First-principles data

Compound & Symmetry & Case & Theory & Result \\
\hline
Cr5 Ga1 Se8 & C2/m & - & r2SCAN & magnetic moment per atom 1.07 μ_B/atom \\
ordered Hf0.5Zr0.5Al3 & P4/mmm & (113) facet & PBEsol & work function φ 3.94 eV \\